First-principles data

| Formula | Space group | Functional | Remark | Result |
|---|---|---|---|---|
| Ti3Mg5 | Pmmm, orthorhombic | r2SCAN | - | density 2.740 g/cm3; mean nearest-neighbour (NN) spacing 2.918 Å; lattice parameter along the a axis 4.066 Å; unit cell dimension b 4.610 Å; c-axis length 8.571 Å; ⟨d⟩ from the Mg site to its 12 NNs 3.068 Å |
| ordered Sr2OI1.5Br0.5 | Cm, monoclinic | LDA | doubtful: it includes the strain energy of another functional's geometry | enthalpy of mixing ΔH_mix from the Ibam end members Sr2OI2 and Sr2OBr2 7.688 meV atom⁻¹ |